Calculated properties

- gas-phase reaction Mo(OH)4 → Mo(OH)3 + OH: PBE0-D3(BJ) Mo-L bond length in the reactant (L = leaving ligand, bound through O) 1.933 Å, Wiberg-Mayer bond order to the leaving group (total) 0.90, relaxed stretching force constant of the bond being broken 335 N/m, q_Bader(LG), reactant (LG = leaving group) -0.58 e, electronic bond dissociation energy without fragment relaxation 363 kJ mol⁻¹
- gas-phase reaction MoF5(OH) → MoF5 + OH: PBE0-D3(BJ) Mo-L bond length in the reactant (L = leaving ligand, bound through O) 1.825 Å, Wiberg-Mayer bond order to the leaving group (total) 1.09, relaxed stretching force constant of the bond being broken 409 N/m, q_Bader(LG), reactant (LG = leaving group) -0.39 e, electronic bond dissociation energy without fragment relaxation 387 kJ mol⁻¹
- gas-phase reaction Mo(OiPr)6 → Mo(OiPr)5 + OiPr: PBE0-D3(BJ) Mo-L bond length in the reactant (L = leaving ligand, bound through O) 1.913 Å, Wiberg-Mayer bond order to the leaving group (total) 0.80, relaxed stretching force constant of the bond being broken 261 N/m, q_Bader(LG), reactant (LG = leaving group) -0.52 e, electronic bond dissociation energy without fragment relaxation 342 kJ mol⁻¹
- the gas-phase reaction MoCl(OiPr)4 → MoCl(OiPr)3 + OiPr: PBE0-D3(BJ) Mo-L bond length in the reactant (L = leaving ligand, bound through O) 1.896 Å, Wiberg-Mayer bond order to the leaving group (total) 0.88, relaxed stretching force constant of the bond being broken 335 N/m, q_Bader(LG), reactant (LG = leaving group) -0.49 e, electronic bond dissociation energy without fragment relaxation 354 kJ mol⁻¹
- gas-phase reaction MoO2(tBu-amd)2 → MoO(tBu-amd)2 + O, tBu-amd: N,N'-di-tert-butylacetamidinato: PBE0-D3(BJ) Mo-L bond length in the reactant (L = leaving ligand, bound through O) 1.684 Å, Wiberg-Mayer bond order to the leaving group (total) 1.80, relaxed stretching force constant of the bond being broken 775 N/m, q_Bader(LG), reactant (LG = leaving group) -0.85 e, electronic bond dissociation energy without fragment relaxation 653 kJ mol⁻¹
- gas-phase reaction MoO2(OEt)2 → MoO2(OEt) + OEt: PBE0-D3(BJ) Mo-L bond length in the reactant (L = leaving ligand, bound through O) 1.857 Å, Wiberg-Mayer bond order to the leaving group (total) 0.87, relaxed stretching force constant of the bond being broken 407 N/m, q_Bader(LG), reactant (LG = leaving group) -0.50 e, electronic bond dissociation energy without fragment relaxation 431 kJ mol⁻¹